{"compound": "hydroxylated α-cristobalite SiO2(101) (single silanols, 4.9 OH/nm²)", "system": "band of the O-H stretch of weakly hydrogen-bonded OH bonded to Si (one mode per cell) at the reacting site before the step Y-O-H* + HfCl4 → Y-O-HfCl3* + HCl (earlier: YCp3 binds at O-H and loses Cp as CpH, then H2O replaces the grafted group's Cp with OH, releasing CpH (twice)), computational cell 1.6 nm² in area", "method": "GGA-PBEsol", "remark": "one OH had gained or lost an atom beforehand, which the equation doesn't show", "mean bond distance of the stretching bonds [Å]": 0.986}